Simulation summary

clean InAs (111)B substrate with the (2×2) surface structure, reaction Ga(CH3)3(g) → Ga(CH3)2* + CH3* (dissociative adsorption) at two atoms of one trimer (bare As and bare As), 1.92 nm² supercell
functional: r2SCAN+rVV10
remark: this method missed its lab check on barriers; other bonds change too
reverse barrier height Eb,rev: 0.65 eV

a-SiO2 (4.1 OH/nm²), etch step (*O)SiF3 + SF4(g) → *OSF3 + SiF4(g) (SF4 breaking the last Si-O back bond; once the site has reacted with 2 HF), Si center with bond distances of 1.56, 1.57 and 1.57 Å to F and 1.60 Å to O before reaction, 1.60 Å bond cleaved, 1.45 nm² simulation cell
functional: HSE06-D3(BJ)//r2SCAN+rVV10
remark: r2SCAN+rVV10 missed its lab check on barriers; one patch of a glass that a learned potential made; one site of one small amorphous model; the surface is metastable, as it has a lower form
backward barrier from the surface-bound products: 0.26 eV

chlorinated rutile TiO2(110), with 2.6 terminal Cl and 2.6 bridging Cl per nm², etch step *TiCl2 + HCl(g) → *TiCl2-Cl + H (on 1 O), where Cl is shared with Ti (HCl splitting its H-Cl bond), at a site where one Ti atom starts bonded to O at 1.83, O at 1.84, O at 1.96, O at 2.01, Cl at 2.47, Cl at 2.50 Å, 1.15 nm² cell
functional: r2SCAN+rVV10
remark: not checked against measurements; a higher saddle may lie on the way; includes the strain of a crowded layer; other bonds change too; sensitive to the slab's thickness; the product isn't quite the equation's; the saddle covers only a later part of the step; the saddle covers only part of the step
transition-state energy relative to the final state, ETS − EFS: 0.89 eV

β-Si3N4(0001) with 6.0 F and 6.0 NH per nm², etch step (*N)2SiF2 + H2O(g) → (*N)SiF2(OH) + *NH (H2O breaking the Si-N back bond; once the site has reacted with 1 HF; the site also has a dative bond to *NH2), 1.50 nm² cell
functional: RPBE//r2SCAN+rVV10
remark: r2SCAN+rVV10 missed its lab check on barriers; a higher saddle may lie on the way; a lower path may exist; other bonds change too
back-reaction barrier: 2.31 eV